The reaction Si-CH3 + H2S → Si-SH + CH4 of one molecule with one Si-CH3 bond in porous OSG (SiCOH) with CH3/Si = 2/3 (Si27C18O45H54 cell) (one bond chosen for a low TS, 1.84 Å long, coordination 3 O + 1 C at the attacked Si and 3 H + 1 Si at the leaving C, angles to the bond at that C 111°, 111°, 111°) was studied in r²SCAN+rVV10 (remark: this method missed its lab check on reaction energies; the glass is a bond-switching model), where its ΔE_rxn (vs. free molecule + empty glass, by-product removed to the gas phase, negative = favourable) equals -0.70 eV.
the reaction CHOH* → CH* + OH* on Si/Ti-terminated C54-TiSi2(131) (axes a < b < c) was studied in RPBE//rev-vdW-DF2 (remark: not checked against measurements), where its reaction energy relative to isolated adsorbed species, without coadsorbate interactions equals -1.72 eV.
the reaction ZrCp2Cl2* + AlI2* → ZrCp2Cl* + AlClI2* on Al-terminated D023-ZrAl3(110) was studied in r²SCAN+rVV10//rev-vdW-DF2 (remark: this method puts whole depositions too far uphill), where its reaction energy relative to isolated adsorbed species, without coadsorbate interactions equals -0.42 eV.
Within RPBE//rev-vdW-DF2, the surface dissociation step C2H4(ad) → 2 CH2(ad) on HfN(100), Hf/N termination (remark: not checked against measurements) is found to have a reaction energy relative to isolated adsorbed species, without coadsorbate interactions of 0.85 eV.
the elementary step Si2H6_ad → 2 SiH3_ad on Mo(321) with a Cl precoverage of 7.2 × 10¹⁴ atoms/cm² (lateral cell area: 1.11 nm²) was studied in optB88-vdW//rev-vdW-DF2 (remark: not checked against measurements; the layer rearranges into a higher form than its reference, and a lower one may exist; an adsorbed state may be short-lived; it may split as it lands), where its reaction energy relative to isolated adsorbed species, without coadsorbate interactions equals -2.59 eV.
the reaction Ir(cod)(Cp)* → Ir(Cp)* + cod* on Ir(211) (cod: 1,5-cyclooctadiene) was studied in optB88-vdW//rev-vdW-DF2 (remark: this method puts whole depositions too far uphill; an adsorbate's ring lies on the surface, and has nearly left its metal), where its reaction energy relative to isolated adsorbed species, without coadsorbate interactions equals -1.63 eV.
Within RPBE//rev-vdW-DF2, the elementary step CHCHC(CC)CC* → CCHC(CC)CC* + H* at the Al/Ru-terminated (110) surface of RuAl (remark: not checked against measurements) is found to have a reaction energy relative to isolated adsorbed species, without coadsorbate interactions of -0.17 eV.
Within rev-vdW-DF2, the reaction HF* + O* → OH* + F* on Al/Cu-terminated θ-CuAl2(101) (remark: not checked against measurements) is found to have a reaction energy relative to isolated adsorbed species, without coadsorbate interactions of -0.82 eV.
Within RPBE//rev-vdW-DF2, HCOOH* → COOH* + H* on acac-precovered Rh(211) (1.7 acac/nm²) (1.78 nm² cell, acac: acetylacetonate) (remark: not checked against measurements) is found to have a reaction energy relative to isolated adsorbed species, without coadsorbate interactions of -0.88 eV.
the SiHCl3* → SiCl3* + H* step on ZrSi2(021) with Si termination and axes c < a < b was studied in RPBE//rev-vdW-DF2 (remark: not checked against measurements), where its reaction energy relative to isolated adsorbed species, without coadsorbate interactions equals -0.96 eV.
the elementary step CH3CH(CH3)O* → CH3CHCH3* + O* at the Si/Ti-terminated (0001) surface of Ti5Si3 was studied in RPBE//rev-vdW-DF2 (remark: not checked against measurements; the program warned about an electronic state; an adsorbed atom has sunk below the surface), where its reaction energy relative to isolated adsorbed species, without coadsorbate interactions equals -1.71 eV.
the reaction Al(EtCp)Cl* → AlCl* + (EtCp)* on Al-terminated NiAl(100) was studied in optB88-vdW//rev-vdW-DF2 (remark: this method puts whole depositions too far uphill; an adsorbate's ring lies on the surface, and has nearly left its metal), where its reaction energy relative to isolated adsorbed species, without coadsorbate interactions equals -0.86 eV.
Within rev-vdW-DF2//r²SCAN+rVV10, the reaction SnCl3* + H* → SnCl2* + HCl(g) (elimination from an adsorbed fragment; the group's Cl leaves with the other site's H) at the two atoms of one dimer (Ge-SnCl3 and Ge-H) on Ge(001)-(2×1):H surface, apart from the reacting sites (lateral cell area of 2.56 nm²) (remark: not checked against measurements; the surface rearranged as it relaxed) is found to have a reaction energy to separated products at the most favourable site found of 0.89 eV.
Within r²SCAN+rVV10//rev-vdW-DF2, Co(CH2CHCH2)(CO)3* → Co(CH2CHCH)(CO)3* + H* on Co/Si-terminated CoSi(100) with 3.8 preadsorbed CO per nm² (lateral cell area: 1.56 nm²) (remark: this method puts whole depositions too far uphill; the slab's lower magnetic state isn't used) is found to have a reaction energy relative to isolated adsorbed species, without coadsorbate interactions of -0.15 eV.
the reaction NH2* → NH* + H* on Ru/Si-terminated CsCl-type RuSi(110) precovered with 14.4 Si per nm² (lateral cell area: 0.97 nm²) was studied in optB88-vdW//rev-vdW-DF2 (remark: not checked against measurements; the surface itself rearranges), where its reaction energy relative to isolated adsorbed species, without coadsorbate interactions equals -0.39 eV.
The reaction O-AlEt2* + O3 → O-AlEt(OOOEt)* (oxidant's insertion; following O-H* + AlEt3 → O-AlEt2* + C2H6; the grafted Al is bonded to one O and one OH of the surface) on α-cristobalite SiO2(101) with 4.9 single silanols per nm² (1.63 nm² cell) was studied in r²SCAN+rVV10 (remark: not checked against measurements), where its reaction energy with the separated reactants as the zero of energy, to the product equals -3.93 eV and its E_rxn at the most stable site found (product vs. separated reactants) equals -4.12 eV.